Relaxed structures from a DFT study of these cases:
- tricarbonyl(trimethylenemethane)ruthenium adsorbed on a full inhibitor layer of octylphosphonic acid (bound by OctPO3H2 + OH* → PC8H18O3* + H2O; 4.1 per nm²) on amorphous SiO2 with 4.1 OH per nm²
- the reaction [C8H18O3P]* + Ru(tmm)(CO)3 → [C8H18O3P]Ru(tmm)(CO)2* + CO (Ru(tmm)(CO)3 = tricarbonyl(trimethylenemethane)ruthenium) at a full inhibitor layer of octylphosphonic acid (bound by OctPO3H2 + OH* → PC8H18O3* + H2O; 4.1 per nm²) on amorphous SiO2 with 4.1 OH per nm²
- the reaction Ru(tmm)(CO)3 → Ru(tmm)(CO)2* + CO (Ru(tmm)(CO)3 = tricarbonyl(trimethylenemethane)ruthenium) at a full inhibitor layer of octylphosphonic acid (bound by OctPO3H2 + OH* → PC8H18O3* + H2O; 4.1 per nm²) on amorphous SiO2 with 4.1 OH per nm²
- tricarbonyl(trimethylenemethane)ruthenium adsorbed on a full inhibitor layer of octylphosphonic acid (bound by OctPO3H2 + OH* → PC8H18O3* + H2O; 4.1 per nm²), less one molecule per cell, on amorphous SiO2 with 4.1 OH per nm²
- the reaction O-H* + Ru(tmm)(CO)3 → O-Ru(CO)3(tmm·H)* (Ru(tmm)(CO)3 = tricarbonyl(trimethylenemethane)ruthenium) at a full inhibitor layer of octylphosphonic acid (bound by OctPO3H2 + OH* → PC8H18O3* + H2O; 4.1 per nm²), less one molecule per cell, on amorphous SiO2 with 4.1 OH per nm²
- the reaction [C8H18O3P]* + Ru(tmm)(CO)3 → [C8H18O3P]Ru(tmm)(CO)2* + CO (Ru(tmm)(CO)3 = tricarbonyl(trimethylenemethane)ruthenium) at a full inhibitor layer of octylphosphonic acid (bound by OctPO3H2 + OH* → PC8H18O3* + H2O; 4.1 per nm²), less one molecule per cell, on amorphous SiO2 with 4.1 OH per nm²
- the reaction Ru(tmm)(CO)3 → Ru(tmm)(CO)2* + CO (Ru(tmm)(CO)3 = tricarbonyl(trimethylenemethane)ruthenium) at a full inhibitor layer of octylphosphonic acid (bound by OctPO3H2 + OH* → PC8H18O3* + H2O; 4.1 per nm²), less one molecule per cell, on amorphous SiO2 with 4.1 OH per nm²

They can include metastable forms and reference structures, such as a clean host or a free molecule. Learned potentials proposed many of the starting structures, and made any amorphous part.

A slab (C46H103O72P5RuSi29), relaxed in r2SCAN+rVV10 with the first 34 atoms held:
256
Lattice="12.0481 0 0 -0.1842 12.0409 0 0 0 35" pbc="T T F"
H 6.495 8.504 6
H 1.397 2.37 6.221
H 5.891 4.253 6.189
H 11.44 11.547 6.236
O 0.269 11.591 6.618
O 0.771 2.226 6.933
O 8.161 3.645 7.092
H 10.633 4.226 7.212
Si 6.606 3.958 7.436
Si 6.571 8.685 7.449
Si 0.771 0.764 7.654
O 7.192 10.182 7.743
H 2.94 4.14 7.884
Si 9.444 3.98 8.027
O 5.941 2.668 8.148
O 7.549 7.546 8.092
O 5.076 8.57 8.086
O 2.237 0.405 8.21
O 6.488 5.182 8.481
O 9.145 0.083 8.704
O 11.695 0.874 8.784
O 9.067 5.368 8.81
O 3.884 10.753 8.875
O 9.703 2.679 8.951
Si 7.654 6.183 8.968
Si 7.948 10.878 9.001
Si 3.326 0.06 9.346
Si 10.2 1.178 9.301
Si 4.285 9.267 9.312
O 8.806 9.659 9.647
O 2.968 8.441 9.835
O 6.863 11.426 10.101
O 5.329 9.28 10.562
O 2.308 11.819 10.685
Si 3.007 4.29 9.326
O 2.997 5.886 9.445
O 4.475 1.167 9.665
Si 5.364 2.522 9.677
O 4.382 3.755 9.986
O 1.804 3.573 10.141
O 7.392 6.415 10.574
Si 2.841 7.015 10.557
O 10.299 1.066 10.902
O 6.498 2.651 10.865
O 1.386 6.799 11.241
Si 9.223 9.47 11.197
O 10.727 9.991 11.369
O 11.732 3.225 11.524
O 4.125 7.007 11.562
Si 1.298 3.291 11.66
Si 7.109 11.451 11.698
O 9.037 3.159 11.754
O 9.029 7.981 11.754
Si 10.447 2.335 11.91
Si 4.947 8.388 11.895
Si 7.608 2.446 12.037
Si 7.69 7.09 12.04
Si 2.008 0.292 12.134
O 7.844 0.856 12.125
O 8.234 10.388 12.079
O 1.99 1.921 12.214
O 0.315 11.835 12.304
O 6.386 7.994 12.474
O 1.667 4.576 12.605
Si 1.103 6.1 12.677
Si 11.441 10.583 12.685
O 5.836 11.137 12.651
O 3.91 9.196 12.847
O 11.603 6.117 13.195
O 0.273 9.338 13.217
O 7.964 6.201 13.343
O 2.723 11.584 13.264
O 10.69 1.802 13.392
O 7.262 2.816 13.614
O 1.843 7.127 13.714
O 10.347 11.165 13.731
Si 3.293 10.221 13.939
H 5.63 3.544 14.218
Si 1.055 8.439 14.304
Si 5.868 11.258 14.278
Si 10.382 0.604 14.432
O 6.179 0.758 14.634
H 5.07 6.956 14.594
O 8.819 0.832 14.826
Si 7.473 1.704 14.825
Si 11.261 6.361 14.783
O 7.196 10.448 14.805
O 4.967 3.828 14.873
H 3.609 6.063 14.921
O 2.199 9.444 14.866
O 4.53 10.634 14.901
Si 8.068 6.439 15.041
O 7.444 8.028 15.017
O 9.706 6.33 15.091
O 6.961 5.212 15.305
O -0.104 7.789 15.254
C 4.523 6.439 15.388
H 9.875 9.86 15.426
O 0.726 2.788 15.627
O 0.01 5.227 15.629
O 11.393 0.6 15.665
H 11.995 1.4 15.714
P 5.495 4.994 15.791
P 7.617 9.34 15.805
H 4.05 8.389 16.142
O 10.407 3.398 16.207
O 7.317 2.335 16.321
P 11.914 3.79 16.297
C 9.307 9.539 16.302
H 2.152 6.647 16.502
C 4.17 7.384 16.548
H 9.639 8.524 16.535
H 9.805 3.895 16.879
O 8.079 6.681 16.874
O 6.661 9.428 17.022
O 5.396 4.614 17.243
H 11.655 10.74 17.166
C 2.883 6.964 17.255
H 4.996 7.45 17.261
H 6.531 10.395 17.292
H 9.327 11.482 17.277
O 6.583 12.032 17.294
H 1.797 8.806 17.467
C 9.561 10.441 17.515
P 6.842 1.448 17.58
H 5.354 3.013 17.676
H 3.982 10.159 17.723
O 5.442 2.052 17.936
H 1.382 4.462 17.92
O 9.101 4.582 17.934
H 3.089 6.074 17.856
C 0.341 4.121 17.988
H 11.28 9.259 18.039
C 11.019 10.322 17.951
P 8.432 5.896 18.149
C 2.235 8.045 18.123
H 6.352 5.294 18.322
H 8.894 10.143 18.33
H 0.565 2.012 18.421
H 11.798 4.964 18.36
H 9.003 1.589 18.476
H 10.328 7.147 18.516
H 1.389 7.584 18.647
H 2.584 10.753 18.588
C 3.513 10.18 18.713
C 8.006 1.831 18.866
C 0.238 2.924 18.933
O 7.05 5.689 18.938
H 7.994 2.912 19.019
C 3.158 8.754 19.133
H 11.295 0.035 19.211
H 11.236 2.775 19.213
C 9.459 6.955 19.16
H 8.959 7.915 19.307
H 4.082 8.182 19.278
C 11.318 11.001 19.284
H 4.671 11.891 19.254
H 3.951 5.16 19.4
H 0.346 10.914 19.473
C 4.426 10.919 19.688
H 5.373 10.373 19.785
H 2.149 3.165 19.879
H 7.756 0.005 20.005
H 5.14 3.117 20.114
H 2.67 8.783 20.113
C 7.724 1.087 20.17
C 1.093 3.142 20.177
H 0.002 6.229 20.263
H 10.389 9.328 20.265
H 9.793 5.227 20.423
C 4.034 5.551 20.408
H 6.709 1.314 20.51
C 9.895 6.316 20.487
C 10.559 10.391 20.466
H 0.881 4.134 20.596
H 3.441 6.426 20.642
H 9.563 10.837 20.563
H 1.048 1.094 20.837
H 9.722 1.119 20.966
C 11.309 6.626 20.968
H 11.477 7.708 21.012
H 2.851 11.636 20.997
C 5.239 3.565 21.097
Ru 6.183 5.61 21.12
C 3.821 11.133 21.071
C 8.726 1.485 21.247
C 0.897 2.095 21.261
H 8.803 2.579 21.282
H 9.196 6.639 21.259
C 6.436 7.466 21.352
C 4.387 4.65 21.451
H 11.905 2.124 21.614
O 6.565 8.59 21.574
H 3.672 10.194 21.608
H 0.24 10.045 21.691
H 4.47 11.759 21.689
C 11.298 10.513 21.792
H 5.602 2.914 21.883
H 11.492 11.569 22.015
H 2.873 2.214 22.076
C 7.6 5.052 22.206
H 11.335 4.935 22.298
C 1.844 2.297 22.438
H 1.608 5.774 22.427
C 11.51 6.018 22.351
C 8.363 0.969 22.632
H 8.004 11.927 22.59
C 4.759 5.308 22.682
H 10.324 8.83 22.711
H 1.738 3.325 22.813
H 7.41 1.417 22.946
O 8.323 4.66 23.017
H 4.228 6.209 22.963
C 0.815 6.276 22.997
H 10.726 6.404 23.014
H 1.035 7.35 22.956
C 10.556 9.874 22.959
H 9.589 10.371 23.088
H 1.792 0.296 23.232
H 10.375 0.812 23.363
H 5.112 4.702 23.51
C 1.609 1.32 23.583
C 9.433 1.284 23.668
H 9.619 2.365 23.671
H 4.311 2.208 23.83
H 0.552 1.362 23.871
H 4.21 0.478 24.156
H 0.251 9.407 24.162
H 2.908 7.715 24.254
C 11.345 9.931 24.26
C 0.826 5.789 24.445
H 0.467 4.752 24.465
H 11.567 10.965 24.535
C 3.967 1.467 24.554
H 2.887 5.211 24.606
C 2.47 1.595 24.814
H 0.093 6.374 25.016
C 9.082 0.829 25.077
C 2.182 5.858 25.139
H 10.796 9.475 25.086
H 8.759 11.781 25.087
H 2.248 2.603 25.185
C 2.748 7.27 25.239
H 8.116 1.262 25.369
H 4.543 1.609 25.471
H 2.181 0.905 25.612
H 11.106 0.805 25.802
H 3.706 7.281 25.761
H 2.063 7.925 25.784
C 10.136 1.214 26.108
H 10.255 2.303 26.108
H 2.087 5.438 26.145
C 9.798 0.729 27.51
H 9.523 11.682 27.535
H 8.847 1.147 27.849
H 10.564 1.017 28.233
